{"compound": "NiPd3Cu2", "space_group": "P4/mmm", "method": "r2SCAN meta-GGA", "remark": "the magnetic order is undecided", "total magnetic moment per atom [μB per atom]": 0.25}
{"compound": "SrGaS3", "space_group": "Cmmm", "method": "r2SCAN meta-GGA", "total magnetic moment per atom [μB per atom]": 0.00}
{"compound": "K3Cu2F9", "space_group": "R-3c", "method": "r2SCAN meta-GGA", "total magnetic moment per atom [μB per atom]": 0.00}
{"compound": "LiAlS2", "space_group": "Pna21", "method": "r2SCAN meta-GGA", "total magnetic moment per atom [μB per atom]": 0.00}
{"compound": "Cu2Cd3O5", "space_group": "Immm", "method": "r2SCAN+U", "total magnetic moment per atom [μB per atom]": 0.00}
{"compound": "Y2RuO6", "space_group": "P-1", "method": "r2SCAN meta-GGA", "total magnetic moment per atom [μB per atom]": 0.00}
{"compound": "Th2BTe", "space_group": "R-3m", "method": "r2SCAN+rVV10", "total magnetic moment per atom [μB per atom]": 0.00}
{"compound": "La2BiS5", "space_group": "P-1", "method": "r2SCAN+rVV10", "total magnetic moment per atom [μB per atom]": 0.00}
{"compound": "CuIn2GeO6", "space_group": "Pbcm", "method": "r2SCAN meta-GGA", "total magnetic moment per atom [μB per atom]": 0.00}
{"compound": "SnPo", "space_group": "Fm-3m", "method": "r2SCAN+rVV10", "total magnetic moment per atom [μB per atom]": 0.00}
{"compound": "Co2MnSi", "space_group": "P4/mmm", "method": "r2SCAN meta-GGA", "total magnetic moment per atom [μB per atom]": 1.25, "expt.": "Co2MnSi (phase not stated): saturation moment per atom 1.25 μB (low temperature compared to Tc, SQUID magnetometry)"}
{"compound": "Au2RuMoO6", "space_group": "P3", "method": "r2SCAN+U", "remark": "the magnetic order is undecided", "total magnetic moment per atom [μB per atom]": 0.07}